First-principles data

* surface reaction CCHCHCHCC_ads → CCHCHCHC_ads + C_ads over Ru(0001): r2SCAN+rVV10//rev-vdW-DF2 (remark: not checked against measurements) ΔE_rxn (species adsorbed separately) -0.85 eV
* surface reaction Mo(NH2)I3(ads) → Mo(NH)I3(ads) + H(ads) on the Mo/N-terminated (001) plane of β-Mo2N: rev-vdW-DF2 (remark: this method puts whole depositions too far uphill; the program warned about an electronic state; close to its periodic image, so may depend on the cell's size) ΔE_rxn (species adsorbed separately) 0.20 eV
* SiOCH, modeled as methylated amorphous SiO2 with 2.8 Si-CH3 and 1.4 OH per nm², reaction O-H* + Ru(dmbd)(CO)3 → O-Ru(CO)3(dmbd·H)* (Ru(dmbd)(CO)3 = tricarbonyl(2,3-dimethylbutadiene)ruthenium) at a full inhibitor layer of (dimethylamino)trimethylsilane (bound by SiMe3(NMe2) + H* → SiC3H9* + C2H7N; 0.7 per nm²), 1.45 nm² cell: r2SCAN+rVV10 (remark: not checked against measurements; one patch of a glass that a learned potential made; the slab may have a lower form) reaction energy before product desorption, relative to the separated reactants 0.13 eV
* the reaction CH3CHCH2* → CH2CHCH2* + H* on Mo(321): optB88-vdW//rev-vdW-DF2 (remark: not checked against measurements) ΔE_rxn (species adsorbed separately) -0.83 eV
* the reaction CH3C(O)CH2O* → CH3C(CH2)O* + O* on Cu(111): r2SCAN+rVV10//rev-vdW-DF2 (remark: not checked against measurements) ΔE_rxn (species adsorbed separately) 0.01 eV
* chlorinated monoclinic HfO2(-111) surface with 2.3 terminal and 6.9 bridging Cl atoms per nm², reaction Cl* + MoOCl4 → MoOCl5* (bound by one of its O in the place of that Cl), 1.31 nm² cell: optB88-vdW//r2SCAN+rVV10 (remark: not checked against measurements; includes the strain of a crowded layer) reaction energy before product desorption, relative to the separated reactants -0.22 eV
* β-Si3N4(0001) slab carrying 6.0 OH and 6.0 NH surface groups per nm², reaction N-H* + HfCl4 → N-HfCl3* + HCl, 1.50 nm² cell: r2SCAN+rVV10 (remark: not checked against measurements; other bonds change too; the slab has a lower form) reaction energy before product desorption, relative to the separated reactants 0.14 eV, overall reaction energy, separated reactants to separated products 0.58 eV, product desorption energy 0.44 eV
* the reaction SiH2I* → SiHI* + H* on Si-terminated CoSi2(111): RPBE//rev-vdW-DF2 (remark: not checked against measurements) ΔE_rxn (species adsorbed separately) -0.34 eV
* H-terminated Si(001)-(2×1) except at the reaction site, reaction SnH3* + H* → SnH2* + H2(g) (elimination from an adsorbed fragment; the group's H leaves with the other site's H) at neighbouring atoms of two dimers in one row (Ge-SnH3 and Ge-H), 2.36 nm² cell: HSE06-D3(BJ)//r2SCAN+rVV10 (remark: not checked against measurements; its electronic state is in doubt; the path's product lies well above the lowest) ΔE_r to the adsorbed product state, prior to desorption 1.73 eV, E_des of the gaseous product 0.06 eV
* (2×1)-reconstructed Si(100) carrying one F on every dimer atom, etch step (*Si)2(*SiF)SiF → the surface without it + SiF2(g) (SiF2 leaving, with its neighbour's F), 1.18 nm² cell: r2SCAN+rVV10 (remark: not checked against measurements) reaction energy with products at infinite separation, best site found 4.92 eV
* Al–acac cleavage in Al(N(CH3)2)(acac)* forming Al(N(CH3)2)* and acac* on the Al/Sc-terminated (111) surface of Al3Sc, acac: acetylacetonate: r2SCAN+rVV10//rev-vdW-DF2 (remark: this method puts whole depositions too far uphill) ΔE_rxn (species adsorbed separately) 0.42 eV
* Ta(NH)I4* → TaNI4* + H* on the N-terminated ε-TaN(10-11) surface: optB88-vdW//rev-vdW-DF2 (remark: this method puts whole depositions too far uphill) ΔE_rxn (species adsorbed separately) -0.92 eV
* cyclo[C(CH2CH3)(SiI3)CHCHCHCH](a) → cyclo[C(CH2CH3)(SiI2)CHCHCHCH](a) + I(a) step on a NiSi2(111) slab with Si termination: optB88-vdW//rev-vdW-DF2 (remark: not checked against measurements) ΔE_rxn (species adsorbed separately) -1.18 eV
* elementary step WH2* + * → WH* + H* on W(110): optB88-vdW//rev-vdW-DF2 (remark: this method puts whole depositions too far uphill) ΔE_rxn (species adsorbed separately) 0.29 eV
* the reaction Al(C2H5)2(acac)* → Al(C2H5)2* + acac* on Al/Ni-terminated NiAl(110), acac: acetylacetonate: RPBE//rev-vdW-DF2 (remark: this method puts whole depositions too far uphill) ΔE_rxn (species adsorbed separately) -0.50 eV
* reaction Ti(N(CH3)2)(Cp)* → Ti(N(CH3)2)* + (Cp)* on Si-terminated C49-TiSi2(021) (axes a < c < b): r2SCAN+rVV10//rev-vdW-DF2 (remark: this method puts whole depositions too far uphill) ΔE_rxn (species adsorbed separately) 0.94 eV
* the reaction SiH* → H* + Si* on Rh(111) precovered with 7.0 SiCl per nm², 1.01 nm² cell: optB88-vdW//rev-vdW-DF2 (remark: not checked against measurements) ΔE_rxn (species adsorbed separately) 0.13 eV
* decomposition step of surface-bound cyclic CH(SiH)CHCHCHCH to cyclic CH(Si)CHCHCHCH plus adsorbed H on Co/Si-terminated CoSi(100): rev-vdW-DF2 (remark: not checked against measurements) ΔE_rxn (species adsorbed separately) 0.28 eV
* the reaction Al(CH3)2Br* → Al(CH3)Br* + CH3* on Al-terminated Al3Ta(110): rev-vdW-DF2 (remark: this method puts whole depositions too far uphill) ΔE_rxn (species adsorbed separately) 0.24 eV
* the reaction RuCl(CO)* → RuCl* + CO* on Ru/Si-terminated CsCl-type RuSi(110): rev-vdW-DF2 (remark: this method puts whole depositions too far uphill) ΔE_rxn (species adsorbed separately) 0.25 eV
* conversion of adsorbed CH2CH(CH2)O and adsorbed oxygen into adsorbed CH2CH(CH)O and adsorbed OH on Ir(211): optB88-vdW//rev-vdW-DF2 (remark: not checked against measurements) ΔE_rxn (species adsorbed separately) 0.01 eV